Computed values

Q: What does DFT (PBEsol) give for Ni₂Co₄Al₃ in P3̄m1, trigonal (on the lattice of Ti2Co4Al3)?
A: The DOS within ~0.2 eV of E_F is 1.323 states/eV per atom, the spin polarization around the Fermi energy is -60.35 %, the C11 is 238.4 GPa, the C12 is 80.92 GPa, the C13 is 48.62 GPa and the C33 is 190.3 GPa.

Task: estimate the hybrid DFT (HSE06) result for NaLiNb₂Te₄ in P3̄m1, trigonal.
Answer: computed min. direct gap 1.333 eV